Computed values

(110) L10 AuCu surface in P4/mmm, #123, 16.0 Å film by PBEsol → mean distance to the nearest neighbour 2.658 Å, distance between the film's outermost nuclei 13.99 Å, shortest distance between two atoms 2.631 Å
(112̄0) CoRh surface in R3̄m, #166, 7.8 Å film by PBEsol → mean distance to the nearest neighbour 2.449 Å, distance between the film's outermost nuclei 6.418 Å, shortest distance between two atoms 2.372 Å
(112̄0) tungsten monophosphide surface in P6̄m2, #187, 6.4 Å film by PBEsol → mean distance to the nearest neighbour 2.407 Å, distance between the film's outermost nuclei 5.180 Å, shortest distance between two atoms 2.365 Å
(100) GeMoSi surface in Pmn2₁, #31, 5.1 Å film by PBE → mean distance to the nearest neighbour 2.523 Å, distance between the film's outermost nuclei 3.771 Å, shortest distance between two atoms 2.472 Å
WMo2 in Fmmm, (010) surface, 11.1 Å film by PBEsol → mean distance to the nearest neighbour 2.657 Å, distance between the film's outermost nuclei 8.726 Å, shortest distance between two atoms 2.639 Å
(101̄1) hexagonal lutetium sesquioxide surface, 10.9 Å film by PBE → mean distance to the nearest neighbour 2.098 Å, distance between the film's outermost nuclei 10.13 Å, shortest distance between two atoms 2.004 Å
(112̄0) MoN₂Zr surface in P6̄m2, #187, 7.5 Å film by PBE → mean distance to the nearest neighbour 2.110 Å, distance between the film's outermost nuclei 6.148 Å, shortest distance between two atoms 2.023 Å
(001) η-AuSn₄ surface in Ccce, #68, 6.5 Å film by PBEsol → mean distance to the nearest neighbour 2.697 Å, distance between the film's outermost nuclei 4.855 Å, shortest distance between two atoms 2.680 Å
(110) gamma-copper monobromide surface, 10.1 Å film by r²SCAN → mean distance to the nearest neighbour 2.400 Å, distance between the film's outermost nuclei 8.379 Å, shortest distance between two atoms 2.365 Å
PbSiAs2 in R3m, sheet, 2 layers by PBE+D3(BJ) → mean distance to the nearest neighbour 2.462 Å, height between the outermost atoms 13.63 Å, mean spacing of the layers 8.716 Å
(0001) hexagonal trisodium antimonide surface, 14.3 Å film by r²SCAN → mean distance to the nearest neighbour 3.093 Å, distance between the film's outermost nuclei 12.40 Å, shortest distance between two atoms 3.068 Å
(110) CaCd₂La surface in Fm3̄m, #225, 8.1 Å film by PBEsol → mean distance to the nearest neighbour 3.238 Å, distance between the film's outermost nuclei 5.561 Å, shortest distance between two atoms 3.184 Å
(001) platinum surface, 9.8 Å film by PBEsol → mean distance to the nearest neighbour 2.739 Å, distance between the film's outermost nuclei 7.708 Å, shortest distance between two atoms 2.733 Å
GaInSe₂ in P3m1, #156, ultrathin sheet, 2 layers by PBE+D3(BJ) → mean distance to the nearest neighbour 2.571 Å, height between the outermost atoms 13.27 Å, mean spacing of the layers 8.152 Å
(100) anatase titanium(IV) oxide surface in I4₁/amd, #141, 3.8 Å film by PBE → mean distance to the nearest neighbour 1.845 Å, distance between the film's outermost nuclei 2.194 Å, shortest distance between two atoms 1.787 Å
(010) NiPtW surface in Imm2, #44, 3.8 Å film by PBEsol → mean distance to the nearest neighbour 2.515 Å, distance between the film's outermost nuclei 2.702 Å, shortest distance between two atoms 2.503 Å
(010) CNNbTa surface in Cm, #8, 6.0 Å film by PBE → mean distance to the nearest neighbour 2.109 Å, distance between the film's outermost nuclei 4.290 Å, shortest distance between two atoms 2.011 Å
(010) C₅HfTa₂V₂ surface in Imm2, #44, 4.4 Å film by PBE → mean distance to the nearest neighbour 2.106 Å, distance between the film's outermost nuclei 2.727 Å, shortest distance between two atoms 2.069 Å
Mo₃S₈W in Cm, #8, ultrathin sheet, 1 layer by r2SCAN+D3(BJ) → mean distance to the nearest neighbour 2.401 Å, height between the outermost atoms 3.115 Å, lattice constant a 6.345 Å
AgLiCl2 in R-3m, (10-10) surface, 5.4 Å film by PBEsol → mean distance to the nearest neighbour 2.409 Å, distance between the film's outermost nuclei 4.584 Å, shortest distance between two atoms 2.274 Å
(112̄0) AlAsGa₂P₂ surface in P3m1, #156, 7.8 Å film by PBEsol → mean distance to the nearest neighbour 2.350 Å, distance between the film's outermost nuclei 6.573 Å, shortest distance between two atoms 2.318 Å
Si2CGe in P3m1, (11-20) surface, 5.3 Å film by PBE → mean distance to the nearest neighbour 2.000 Å, distance between the film's outermost nuclei 4.443 Å, shortest distance between two atoms 1.796 Å
(010) orthorhombic molybdenum hemicarbide surface, 6.1 Å film by PBE → mean distance to the nearest neighbour 2.075 Å, distance between the film's outermost nuclei 4.637 Å, shortest distance between two atoms 2.037 Å
wolfram, (001) slab, about 8 Å thick, with In for the outermost W by PBEsol → mean distance to the nearest neighbour 2.592 Å, height between the outermost atoms 7.953 Å, distance from a replaced site to the nearest atom of the rest of the film 2.743 Å